r2SCAN+D3(BJ) predicts that monoclinic TiSnPtSe₆ (Cm) (remark: without LO-TO splitting) has a highest phonon wavenumber at q = 0 (without LO–TO splitting) of 308 cm-1. PBEsol gives cubic Sc₆Sn₂N (Fm-3m) (remark: without LO-TO splitting) a highest phonon wavenumber at q = 0 (without LO–TO splitting) of 474 cm-1. PBEsol predicts that Cd2Ga2O5 (R3m) (remark: without LO-TO splitting) has a highest phonon wavenumber at q = 0 (without LO–TO splitting) of 575 cm-1. PBEsol gives trigonal Ga₃AlN₃P (P3m1) (remark: without LO-TO splitting) a highest phonon wavenumber at q = 0 (without LO–TO splitting) of 709 cm-1. MACE-MPA-0 (machine-learned potential) predicts that monoclinic PbZn₂SeTe₂ (Cm) (remark: without LO-TO splitting) has a highest phonon wavenumber at q = 0 (without LO–TO splitting) of 191 cm-1. PBEsol predicts that cubic MgMo₂O₄ (Fd-3m) (under 9 GPa) (remark: without LO-TO splitting) has a highest phonon wavenumber at q = 0 (without LO–TO splitting) of 795 cm-1. r2SCAN+D4 gives rhombohedral CaMg₂P₂O₈ (R-3) (remark: without LO-TO splitting) a highest phonon wavenumber at q = 0 (without LO–TO splitting) of 1197 cm-1. PBEsol gives baddeleyite-type TiO₂ (P2₁/c) (remark: without LO-TO splitting) a highest phonon wavenumber at q = 0 (without LO–TO splitting) of 779 cm-1. When TiO2 (rutile, P42/mnm) is measured, the highest zone-centre phonon is 24.78 THz (B2g mode, Raman scattering). vdW-DF3-opt1 gives HfRuSn (F-43m) (remark: without LO-TO splitting) a highest phonon wavenumber at q = 0 (without LO–TO splitting) of 160 cm-1. r2SCAN gives Heusler ScCu₂In (Fm-3m) (ε_biax = -2% in the (001) plane) (remark: without LO-TO splitting) a highest phonon wavenumber at q = 0 (without LO–TO splitting) of 247 cm-1. PET-OMat-S (machine-learned potential) predicts that trigonal CrCdInF₆ (P312) (remark: without LO-TO splitting) has a highest phonon wavenumber at q = 0 (without LO–TO splitting) of 471 cm-1. WC gives tetragonal In₃AuSb₄ (I-42m) (remark: without LO-TO splitting) a highest phonon wavenumber at q = 0 (without LO–TO splitting) of 175 cm-1. r2SCAN gives NaCaLaBr6 (P3) (-2.25% biaxial strain in the (11-20) plane) (remark: without LO-TO splitting) a highest phonon wavenumber at q = 0 (without LO–TO splitting) of 158 cm-1. PBEsol predicts that tetragonal ZrWCoSi₂ (I-4m2) (remark: without LO-TO splitting) has a highest phonon wavenumber at q = 0 (without LO–TO splitting) of 518 cm-1. PET-OMat-S (machine-learned potential) gives cubic Ca₃Mg (Pm-3m) (remark: without LO-TO splitting) a highest phonon wavenumber at q = 0 (without LO–TO splitting) of 189 cm-1. PET-OMat-S (machine-learned potential) predicts that trigonal RuCoPbO₆ (P312) (under 8 GPa) (remark: without LO-TO splitting) has a highest phonon wavenumber at q = 0 (without LO–TO splitting) of 645 cm-1.